* Ce4AmO10 (space group I4/mmm): r2SCAN Am magnetic moment 4.81 Bohr magnetons